{"formula": "α-AlF3, (11-20) surface", "case": "reaction Al(HCOO)2* + F* → Al vacancy + AlF(HCOO)2(g) at a top Al atom (originally bonded to 5 F), 1.39 nm² cell", "xc": "ωB97M-V//r2SCAN+rVV10", "remark": "not checked against measurements", "E_des(etch product) [eV]": 5.89}
{"formula": "fivefold site of GaF3(01-12)", "case": "reaction Ga(N2H4)* + 3 F* → Ga vacancy + GaF3(N2H4)(g) at a top Ga atom (originally bonded to 5 F), 2.01 nm² cell", "xc": "rev-vdW-DF2//r2SCAN+rVV10", "remark": "not checked against measurements", "E_des(etch product) [eV]": 4.53}
{"formula": "bare r-TiO2(110) (r = rutile)", "case": "reaction Ti(tfac)4* + 4 H* (on O) → Ti vacancy holding 4 H + Ti(tfac)4(g) (tfac = trifluoroacetylacetonate) at a top Ti atom (originally bonded to 5 O), 1.15 nm² cell", "xc": "HSE06-D3(BJ)//r2SCAN+rVV10", "remark": "not checked against measurements; crowded by its periodic images; sensitive to the slab's thickness", "E_des(etch product) [eV]": 3.08}
{"formula": "clean (0001) facet of α-Al2O3", "case": "reaction AlCl3(TMEDA)* + 3 H* (on O) → Al vacancy holding 3 H + AlCl3(TMEDA)(g) (TMEDA = tetramethylethylenediamine) at a top Al atom (originally bonded to 3 O), 1.37 nm² cell", "xc": "r2SCAN+rVV10", "remark": "not checked against measurements; a state may be metastable", "E_des(etch product) [eV]": 3.53}
{"formula": "CoCl2(10-14) with one added CoCl2 unit", "case": "reaction Co(hfac)2* → Co(hfac)2(g) at the added Co atom (originally bonded to 4 Cl), 1.49 nm² cell", "xc": "HSE06-D3(BJ)//r2SCAN+rVV10", "remark": "not checked against measurements; another spin state is close in energy", "E_des(etch product) [eV]": 1.08}
{"formula": "amorphous-phase HfOF2", "case": "reaction Hf(NMe2)3* + F* → Hf vacancy + HfF(NMe2)3(g) at a top Hf atom (originally bonded to 6 F), 1.39 nm² cell", "xc": "r2SCAN+rVV10", "remark": "not checked against measurements; one site of one small amorphous model", "E_des(etch product) [eV]": 3.84}
{"formula": "MnCl2(10-14)", "case": "reaction Mn(NMe3)* + 2 Cl* → Mn vacancy + MnCl2(NMe3)(g) at a top Mn atom (originally bonded to 5 Cl), 1.58 nm² cell", "xc": "RPBE//r2SCAN+rVV10", "remark": "not checked against measurements", "E_des(etch product) [eV]": 0.67}
{"formula": "F-terminated m-ZrO2(-111) (18.0 F nm⁻²)", "case": "reaction Zr(tfac)2* + 2 F* → Zr vacancy + ZrF2(tfac)2(g) (tfac = trifluoroacetylacetonate) at a top Zr atom (originally bonded to 6 F; already out on the surface, 6.4 Å from its lattice site), in a rebuilt form of the surface, 1.33 nm² cell", "xc": "r2SCAN+rVV10", "remark": "not checked against measurements; crowded by its periodic images; the surface has many rebuilt forms, and lower ones may exist; the surface is metastable, as it has a lower form", "E_des(etch product) [eV]": 3.68}
{"formula": "bare Cu2O(111)", "case": "reaction CuCl(NH3)* + H* (on O) → Cu vacancy holding 1 H + CuCl(NH3)(g) at a top Cu atom (originally bonded to 1 O), 1.24 nm² cell", "xc": "HSE06-D3(BJ)//r2SCAN+rVV10", "remark": "not checked against measurements; a state may be metastable; its electronic state is in doubt", "E_des(etch product) [eV]": 2.59}
{"formula": "HfF4(100)", "case": "reaction Hf(CF3COO)4* → Hf vacancy + Hf(CF3COO)4(g) at a top Hf atom (originally bonded to 6 F), 1.52 nm² cell", "xc": "ωB97M-V//r2SCAN+rVV10", "remark": "not checked against measurements; a state may be metastable", "E_des(etch product) [eV]": 4.76}
{"formula": "LaCl3(10-10)", "case": "reaction La(dmae)3* → La vacancy + La(dmae)3(g) (dmae = 2-dimethylaminoethoxide) at a top La atom (originally bonded to 8 Cl), 1.96 nm² cell", "xc": "rev-vdW-DF2//r2SCAN+rVV10", "remark": "not checked against measurements", "E_des(etch product) [eV]": 4.60}
{"formula": "ScF3(100) surface at a six-coordinate site", "case": "reaction Sc(PMe3)2* + 3 F* → Sc vacancy + ScF3(PMe3)2(g) at a top Sc atom (originally bonded to 6 F), 1.62 nm² cell", "xc": "HSE06-D3(BJ)//r2SCAN+rVV10", "remark": "not checked against measurements; a state may be metastable; includes a rearrangement of the surface; the vacancy's form may be peculiar to r2SCAN+rVV10", "E_des(etch product) [eV]": 3.89}
{"formula": "BaF2(111)", "case": "reaction Ba(PMe3)* + 2 F* → Ba vacancy + BaF2(PMe3)(g) at a top Ba atom (originally bonded to 7 F), 1.48 nm² cell", "xc": "RPBE//r2SCAN+rVV10", "remark": "not checked against measurements", "E_des(etch product) [eV]": 3.71}
{"formula": "InF3(01-12)", "case": "reaction In(SCH3)3* → In vacancy + In(SCH3)3(g) at a top In atom (originally bonded to 6 F), 1.17 nm² cell", "xc": "ωB97M-V//r2SCAN+rVV10", "remark": "not checked against measurements; a state may be metastable", "E_des(etch product) [eV]": 3.65}
{"formula": "fluorinated bixbyite In2O3(111), F areal density 3.4 × 10¹⁴ cm⁻²", "case": "reaction In(CH3COO)2* + F* → In vacancy + InF(CH3COO)2(g) at a top In atom (originally bonded to 3 O and 3 F), 1.78 nm² cell", "xc": "ωB97M-V//r2SCAN+rVV10", "remark": "not checked against measurements; a state may be metastable", "E_des(etch product) [eV]": 5.97}
{"formula": "α-PdCl2, (110) surface", "case": "reaction Pd(C2H5)2* → Pd vacancy + Pd(C2H5)2(g) at a top Pd atom (originally bonded to 4 Cl), 1.55 nm² cell", "xc": "rev-vdW-DF2//r2SCAN+rVV10", "remark": "not checked against measurements; a state may be metastable", "E_des(etch product) [eV]": 2.91}
{"formula": "SnF4(001)", "case": "reaction Sn(CF3COO)2* + 2 F* → Sn vacancy + SnF2(CF3COO)2(g) at a top Sn atom (originally bonded to 6 F), 1.65 nm² cell", "xc": "RPBE//r2SCAN+rVV10", "remark": "not checked against measurements; a state may be metastable", "E_des(etch product) [eV]": 1.02}
{"formula": "ZnF2(110)", "case": "reaction Zn(OH)2* → Zn vacancy + Zn(OH)2(g) at a top Zn atom (originally bonded to 5 F), 1.65 nm² cell", "xc": "RPBE//r2SCAN+rVV10", "remark": "not checked against measurements", "E_des(etch product) [eV]": 2.13}
{"formula": "LaF3(0001)", "case": "reaction La(acnac)2* + F* → La vacancy + LaF(acnac)2(g) (acnac = 4-iminopent-2-en-2-olate) at a top La atom (originally bonded to 9 F), 1.33 nm² cell", "xc": "HSE06-D3(BJ)//r2SCAN+rVV10", "remark": "not checked against measurements; a state may be metastable", "E_des(etch product) [eV]": 5.44}
{"formula": "CuCl2(001)", "case": "reaction Cu(tfac)2* → Cu vacancy + Cu(tfac)2(g) (tfac = trifluoroacetylacetonate) at a top Cu atom (originally bonded to 4 Cl), 1.67 nm² cell", "xc": "HSE06-D3(BJ)//r2SCAN+rVV10", "remark": "not checked against measurements; a lower magnetic state may exist; a state is an ion pair, not a neutral adsorbed molecule; its electronic state is in doubt", "E_des(etch product) [eV]": 0.78}
{"formula": "Ni(111) with an adatom", "case": "reaction Ni(CH3COO)* → Ni(CH3COO)(g) at the added Ni atom (originally bonded to 3 Ni), 1.30 nm² cell", "xc": "r2SCAN+rVV10", "remark": "not checked against measurements", "E_des(etch product) [eV]": 3.74}
{"formula": "clean (111) surface of CuO", "case": "reaction CuCl2(TMEDA)* + 2 H* (on O) → Cu vacancy holding 2 H + CuCl2(TMEDA)(g) (TMEDA = tetramethylethylenediamine) at a top Cu atom (originally bonded to 3 O), 1.39 nm² cell", "xc": "rev-vdW-DF2//r2SCAN+rVV10", "remark": "not checked against measurements; a state may be metastable; another spin state is close in energy; its electronic state is in doubt; r2SCAN+rVV10 distorts this crystal's cell", "E_des(etch product) [eV]": 2.52}
{"formula": "CaF2(111)", "case": "reaction Ca(Me2amd)* + F* → Ca vacancy + CaF(Me2amd)(g) (Me2amd = N,N'-dimethylacetamidinate) at a top Ca atom (originally bonded to 7 F), 1.52 nm² cell", "xc": "r2SCAN+rVV10", "remark": "not checked against measurements", "E_des(etch product) [eV]": 5.49}
{"formula": "CuCl(110)", "case": "reaction Cu(OH)* → Cu vacancy + Cu(OH)(g) at a top Cu atom (originally bonded to 3 Cl), 1.60 nm² cell", "xc": "ωB97M-V//r2SCAN+rVV10", "remark": "not checked against measurements; the whole slab distorted, so it may not be the real surface", "E_des(etch product) [eV]": 2.99}
{"formula": "FeCl2(10-14)", "case": "reaction Fe(CO)2* + 2 Cl* → Fe vacancy + FeCl2(CO)2(g) at a top Fe atom (originally bonded to 5 Cl), 1.50 nm² cell", "xc": "HSE06-D3(BJ)//r2SCAN+rVV10", "remark": "not checked against measurements; includes a rearrangement of the surface; the vacancy's form may be peculiar to r2SCAN+rVV10", "E_des(etch product) [eV]": 1.69}
{"formula": "YF3(010) with a single extra YF3 formula unit", "case": "reaction Y(CH3)2* + F* → YF(CH3)2(g) at the added Y atom (originally bonded to 6 F), 1.66 nm² cell", "xc": "rev-vdW-DF2//r2SCAN+rVV10", "remark": "not checked against measurements", "E_des(etch product) [eV]": 2.64}
{"formula": "AgCl(100)", "case": "reaction Ag(Me2amd)* → Ag vacancy + Ag(Me2amd)(g) (Me2amd = N,N'-dimethylacetamidinate) at a top Ag atom (originally bonded to 4 Cl), 1.81 nm² cell", "xc": "HSE06-D3(BJ)//r2SCAN+rVV10", "remark": "not checked against measurements; the whole slab distorted, so it may not be the real surface", "E_des(etch product) [eV]": 3.34}
{"formula": "LiF(100)", "case": "reaction Li(DME)* + F* → Li vacancy + LiF(DME)(g) (DME = 1,2-dimethoxyethane) at a top Li atom (originally bonded to 5 F), 1.18 nm² cell", "xc": "rev-vdW-DF2//r2SCAN+rVV10", "remark": "not checked against measurements", "E_des(etch product) [eV]": 3.20}
{"formula": "MgF2(110)", "case": "reaction Mg(Me2amd)2* → Mg vacancy + Mg(Me2amd)2(g) (Me2amd = N,N'-dimethylacetamidinate) at a top Mg atom (originally bonded to 5 F), 1.58 nm² cell", "xc": "HSE06-D3(BJ)//r2SCAN+rVV10", "remark": "not checked against measurements; a state may be metastable; crowded by its periodic images", "E_des(etch product) [eV]": 3.92}
{"formula": "amorphous-phase ZrF4", "case": "reaction Zr(NH3)2* + 4 F* → Zr vacancy + ZrF4(NH3)2(g) at a top Zr atom (originally bonded to 6 F), 1.39 nm² cell", "xc": "ωB97M-V//r2SCAN+rVV10", "remark": "not checked against measurements; one site of one small amorphous model", "E_des(etch product) [eV]": 3.90}
{"formula": "CuBr(110)", "case": "reaction Cu* + Br* → Cu vacancy + CuBr(g) at a top Cu atom (originally bonded to 3 Br), 1.78 nm² cell", "xc": "RPBE//r2SCAN+rVV10", "remark": "not checked against measurements; the whole slab distorted, so it may not be the real surface", "E_des(etch product) [eV]": 1.54}
{"formula": "fluorinated rutile SnO2(110) (9.3 F/nm²)", "case": "reaction Sn(OiPr)2* + 2 F* → Sn vacancy + SnF2(OiPr)2(g) at a top Sn atom (originally bonded to 5 O and 1 F), 1.29 nm² cell", "xc": "rev-vdW-DF2//r2SCAN+rVV10", "remark": "not checked against measurements; a state may be metastable; sensitive to the slab's thickness", "E_des(etch product) [eV]": 3.14}